First-principles data

* Al(CH3CH(CH2)CH3)3 adsorbed on Al-terminated θ-CuAl2(001) precovered with 1.6 acac per nm², 1.83 nm² cell, acac: acetylacetonate: r2SCAN+rVV10//rev-vdW-DF2 (remark: the same calculation in rev-vdW-DF2 missed its lab check on clean surfaces; an adsorbed state may be short-lived) change in adsorption energy relative to the clean surface (positive = weaker binding) 0.17 eV